## hydroxylated monoclinic HfO₂(-111) surface (2.3 terminal OH/nm², 2.3 bridging OH/nm²), Hf atom (in C7H12HfNO; bonded to O, N and 5 C, and to 2 O of the surface) of the adsorbed product of the step O-Hf(C5H5)(NMe2)2* + H2O → O-Hf(C5H5)(NMe2)(OH)* + HNMe2 (earlier: HfCp(NMe2)3 binds at O-H and loses NMe2 as HNMe2), coverage 0.76 per nm²
r2SCAN+rVV10 results
remark: the product may have lower forms
Δz above the uppermost heavy atom of the adsorbate-free surface: 0.9 angstrom

## CH₃C(CH₂)NCCH₂ on Si-terminated CoSi₂(111)
rev-vdW-DF2 results
nearest surface Si distance from adsorbate C: 1.98 angstrom
nearest surface Co distance from adsorbate C: 1.90 angstrom
nearest surface Si distance from adsorbate N: 1.84 angstrom
longest C-C bond length in the adsorbate: 1.50 angstrom
longest carbon-nitrogen bond length in the adsorbate: 1.42 angstrom

## reaction Ru(dmpd)2* + O* → Ru(CH3C(CH)CHC(CH2)CH3)(dmpd)* + OH* on Ru(0001), dmpd: 2,4-dimethylpentadienyl
r2SCAN+rVV10//rev-vdW-DF2 results
remark: this method puts whole depositions too far uphill
ΔE_rxn (species adsorbed separately): -2.84 eV

## tungsten trioxide (space group No. 14), H substituting for O, on the 4e site with 2 W neighbours at a mean 1.91 Å
DD-RSH-CAM results
nearest-neighbour H–W distance, charge state +1: 1.91 angstrom
H off-site displacement, q = +1: 0.09 angstrom
nearest-neighbour H–W distance, charge state 0: 1.93 angstrom
H off-site displacement, q = 0: 0.14 angstrom

## amorphous Ga-Zn oxide (Ga:Zn = 1:5), Zn atom (neighbours O at 1.86, 1.91 and 1.91 Å; nearest metal Zn at 2.80 Å; 2.41 Å from the defect) at an O vacancy (charge +2; the missing O was bonded to 4 Zn; nearest metals Zn at 1.9 Å, Zn at 2.4 Å, Zn at 2.7 Å, Zn at 2.8 Å and Ga at 3.1 Å)
LAK ΔSCF on r2SCAN geometries results
remark: not checked against measurements; a learned potential made the glass; includes a lasting rearrangement of the glass; without the cell's charged background, about 0.2 eV higher per unit of positive charge
core-electron binding energy shift ΔCEBE of Zn 2p from the Zn mean in the defect-free film: 0.92 eV

## a single Mo adatom on Al(111)
transition-state theory on RPBE with r2SCAN+rVV10's prefactor results
remark: the same calculation in r2SCAN+rVV10 missed its lab check on barriers; a lower route may have been missed; a lower site may have been missed; functionals disagree on its spin; the prefactor is assumed, and may be tenfold off
surface exchange rate per path for the adatom at 25 °C: 1.7e+10 s⁻¹
surface exchange rate per path for the adatom at 100 °C: 5e+10 s⁻¹
surface exchange rate per path for the adatom at 250 °C: 1.7e+11 s⁻¹

## solid Mo(C5Me5)(CH2SiMe3)O2 (CH2SiMe3 has SMILES C[Si](C)(C)[CH2-]), molecular crystal, space group Pnma, 4 formula units per primitive cell, hypothetical packing copied from the W analogue
rev-vdW-DF2 results
remark: this method missed its lab check on differences between like compounds; this functional's sublimation energies depend on the pseudopotentials
sublimation energy at 0 K without ZPE: 126.6 kJ/mol
latent heat of sublimation at 298 K, estimated by subtracting 2RT from the static energy: 121.6 kJ/mol
energy cost of breaking up the lattice into free molecules without geometry relaxation: 136.0 kJ/mol
negative of the intramolecular strain energy in the crystal: -9.5 kJ/mol

## InGaZnO₄ quenched into the amorphous state at 270 K ps⁻¹, In atom (with a share of the trapped electrons; neighbours O at 2.02, 2.09 and 2.29 Å; nearest metal Zn at 2.68 Å; 1.43 Å from the defect) at an O vacancy (charge 0; the missing O was bonded to 1 In and 3 Zn; nearest metals In at 1.4 Å, Zn at 1.7 Å, Zn at 2.1 Å, Zn at 2.4 Å and Ga at 3.7 Å)
LAK ΔSCF on r2SCAN geometries results
remark: not checked against measurements; a learned potential made the glass
core-electron binding energy shift ΔCEBE of In 3d from the In mean in the defect-free film: 0.30 eV